Calculated properties

crystal  method  remark  log10 of the holes per cm³  acceptor level [eV]  supersaturation [eV]
aluminum-doped 4H-SiC with a doping concentration of 10^20.5 cm⁻³, annealed at 1200 °C after growth at 2000 °C, an anion share of 0.5 and a hydrogen pressure of 10^−1 bar  Ours   (r²SCAN)  hydrogen from H2 or its compound with the anion, whichever gives it the lower chemical potential  20.50  0.160  0.0996